crystal & space group & system & theory & remark & result \\
\hline
amorphous HfO$_{2}$ surface with OH at an areal density of 6.7 nm⁻² & - & surface O atom (bonded to Hf, and to Si of the adsorbate; accepting an H bond from O; 0.1 Å above the adsorbate-free surface's top heavy atom) beside reacted Si(nPr)Cl3 (split into C3H7Cl2Si (on O) and Cl (on Hf)), adsorbate coverage of 0.84 per nm² & r2SCAN on r2SCAN+rVV10 geometries & one small patch, and a learned potential made the glass; other products may be lower & net Bader charge of the oxygen atom in the ground state -1.50 e; QTAIM charge of O in the presence of the core hole, including the hole's charge -0.87 e \\
H–Si(100)(2×1) with one Si–H bond per dimer atom & - & O atom (in C13H17HfO; bonded to C and Hf) of the adsorbed product of the step Si-H* + Hf(MeCp)2Me(OMe) → Si-Hf(MeCp)2(OMe)* + CH4, adsorbate coverage of 0.85 per nm² & r2SCAN on r2SCAN+rVV10 geometries & the product may have lower forms & net Bader charge of the oxygen atom in the ground state -1.20 e; QTAIM charge of O in the presence of the core hole, including the hole's charge -0.71 e; Bader electrons gained by the adsorbate upon core-hole creation (overestimates the charge transfer) 0.21 \\
monoclinic ZrO$_{2}$ & #14 & interstitial O (O$_\text{i}$), defect charge of -2 & DFT-r2SCAN & - & Bader partial charge q on one oxygen atom lying 2.7 Å from the defect center -1.30 e; average Bader charge of 2 O atoms 3.0 Å from the defect center -1.37 e; Bader partial charge q on one oxygen atom lying 3.1 Å from the defect center -1.36 e; Bader partial charge q on one zirconium atom lying 3.2 Å from the defect center 2.66 e; average Bader charge of 2 Zr atoms 3.3 Å from the defect center 2.64 e; Bader partial charge q on one oxygen atom lying 4.2 Å from the defect center -1.36 e \\
clean Cu(100) & - & O atom (bonded to H and C, and to Cu of the surface) of intact adsorbed EtOH, adsorbate coverage of 0.99 per nm² & r2SCAN on r2SCAN+rVV10 geometries & - & net Bader charge of the oxygen atom in the ground state -1.22 e; QTAIM charge of O in the presence of the core hole, including the hole's charge -0.83 e; Bader electrons gained by the adsorbate upon core-hole creation (overestimates the charge transfer) 0.44 \\
HfZrO$_{4}$ (hafnium zirconium oxide) & #7 & vacancy–vacancy complex (V$_\text{O}$–V$_\text{O}$), polar orthorhombic, layer-by-layer Hf/Zr ordering on (001), defect charge 0, O site (nearest neighbors: 2 Hf at 2.12–2.24 Å, 2 Zr at 2.15–2.26 Å) & DFT-r2SCAN & the vacancy's electrons may be shared out unevenly & Bader partial charge q on one oxygen atom lying 3.0 Å from the defect center -1.34 e; Bader partial charge q on one hafnium atom lying 3.1 Å from the defect center 2.47 e; Bader partial charge q on one hafnium atom lying 3.2 Å from the defect center 2.41 e; Bader partial charge q on one zirconium atom lying 3.4 Å from the defect center 2.52 e; Bader partial charge q on one oxygen atom lying 3.5 Å from the defect center -1.33 e; average Bader charge of 3 O atoms 3.9 Å from the defect center -1.34 e \\
cubic Y2O3 & Ia-3 & Si on Y's site next to interstitial O, charge -1, on the Y site with 6 O at 2.25 to 2.33 Å & DFT-r2SCAN & - & Bader partial charge q on one oxygen atom lying 1.4 Å from the defect center -1.55 e; Bader partial charge q on one oxygen atom lying 1.6 Å from the defect center -1.58 e; Bader partial charge q on one oxygen atom lying 1.7 Å from the defect center -1.58 e; Bader partial charge q on one oxygen atom lying 1.8 Å from the defect center -1.59 e; Bader partial charge q on one yttrium atom lying 3.0 Å from the defect center 2.21 e; average Bader charge of 2 Y atoms 3.1 Å from the defect center 2.21 e \\
clean RuAl(110) & - & O atom (bonded to H and C, and to Ru of the surface) of intact adsorbed iPrOH, adsorbate coverage of 1.00 per nm² & r2SCAN on r2SCAN+rVV10 geometries & - & net Bader charge of the oxygen atom in the ground state -1.19 e; QTAIM charge of O in the presence of the core hole, including the hole's charge -0.84 e; Bader electrons gained by the adsorbate upon core-hole creation (overestimates the charge transfer) 0.41 \\
amorphous SiO2 with 4.1 Si-CH3 per nm² & - & O atom (in C2H4O2; bonded to C, and to Si of the surface) of reacted acetic acid (turned into C3H7O2 (with CH3 from the slab, on Si)), coverage 0.69 per nm² & r2SCAN on r2SCAN+rVV10 geometries & one small patch, and a learned potential made the glass; other products may be lower & net Bader charge of the oxygen atom in the ground state -1.40 e; QTAIM charge of O in the presence of the core hole, including the hole's charge -0.79 e; Bader electrons gained by the adsorbate upon core-hole creation (overestimates the charge transfer) 0.36 \\